Simulation summary

r2SCAN+rVV10 with HSE06 band edges run on monolayer MoSe2 on Y(10-10) (remark: this method failed a lab check: a barrier's change between two contacts, against spectra) finished: n-type barrier height = 0.818 eV, p-type barrier height = 0.987 eV
r2SCAN with HSE06 band edges run on Bi–ZnSe(110) interface (remark: this method failed a lab check: a barrier's change between two contacts on one III–V crystal; this method failed a lab check: a barrier's change between two nitrides or other such compounds on Si or Ge) finished: n-type barrier height = 0.62 eV, p-type barrier height = 1.67 eV [expt.: Bi on ZnSe: Schottky barrier for electrons = 1.14 eV (300 K, n-type, highest reported value)]
r2SCAN+rVV10 with HSE06 band edges run on Fd-3m TiW(111) [bcc (111)] on I-42d MgSiAs2(100) (remark: this method failed a lab check: a barrier's change between two metals on one substrate) finished: n-type barrier height = 0.58 eV, p-type barrier height = 1.17 eV
r2SCAN+rVV10 with HSE06 band edges run on Fm-3m Au(110) on P-4m2 InGaAs2(100) [zincblende (110)] (remark: this method failed a lab check: a barrier's change between two metals on one substrate) finished: n-type barrier height = 0.16 eV, p-type barrier height = 0.40 eV
r2SCAN+rVV10 with HSE06 band edges run on Nb₃B₂(100) contact to GaSb(110) (remark: this method failed a lab check: a barrier's change between two metals on one substrate) finished: n-type barrier height = 0.31 eV, p-type barrier height = 0.30 eV
r2SCAN+rVV10 with HSE06 band edges run on WC(101̄0) contact to TlBr(110) (remark: this method failed a lab check: a barrier's change between two metals on one substrate) finished: n-type barrier height = 1.32 eV, p-type barrier height = 0.53 eV
r2SCAN+rVV10 with HSE06 band edges run on Al(100) contact to CaTiO₃(010) (remark: this method failed a lab check: a barrier's change between two metals on one substrate) finished: n-type barrier height = 0.23 eV, p-type barrier height = 3.69 eV
r2SCAN+rVV10 with HSE06 band edges run on P63/mmc Zr(0001) on F-43m CuCl(110) (remark: this method failed a lab check: a barrier's change between two metals on one substrate) finished: n-type barrier height = 1.30 eV, p-type barrier height = 1.06 eV
r2SCAN with HSE06 band edges run on Ta3B4 on H-terminated diamond(111) (remark: this method failed its lab check) finished: n-type barrier height = 4.80 eV, p-type barrier height = 0.50 eV
r2SCAN with HSE06 band edges run on α-FeSi₂–CdZnTe₂(001) interface (remark: this method failed a lab check: a barrier's change between two contacts on one III–V crystal; this method failed a lab check: a barrier's change between two nitrides or other such compounds on Si or Ge) finished: n-type barrier height = 1.00 eV, p-type barrier height = 0.48 eV
r2SCAN with HSE06 band edges run on Hf₅Si₃–Si(110) interface, with W segregated at the interface (remark: this method failed its lab check) finished: n-type barrier height = 0.38 eV, p-type barrier height = 0.74 eV
r2SCAN+rVV10 with HSE06 band edges run on Ni₃Sn₄(100) contact to rhombohedral Ga₂O₃(011̄2) (remark: this method failed a lab check: a barrier's change between two metals on one substrate) finished: n-type barrier height = 1.03 eV, p-type barrier height = 3.60 eV
r2SCAN+rVV10 with HSE06 band edges run on Im-3m Nb(111) on P-3m1 La2O3(0001) (remark: this method failed a lab check: a barrier's change between two metals on one substrate) finished: n-type barrier height = 1.29 eV, p-type barrier height = 3.98 eV
r2SCAN+rVV10 with HSE06 band edges run on Ti₅Te₄(100) contact to SiS₂(110) (remark: this method failed a lab check: a barrier's change between two metals on one substrate) finished: n-type barrier height = 0.57 eV, p-type barrier height = 3.31 eV
r2SCAN+rVV10 with HSE06 band edges run on P21/c Pd7Se2(001) on I-42d CuAlS2(110) (remark: this method failed a lab check: a barrier's change between two metals on one substrate) finished: n-type barrier height = 1.97 eV, p-type barrier height = 1.16 eV
r2SCAN+rVV10 with HSE06 band edges run on TaIr₃(111) contact to SiS₂(100) (remark: this method failed a lab check: a barrier's change between two metals on one substrate) finished: n-type barrier height = 2.05 eV, p-type barrier height = 1.83 eV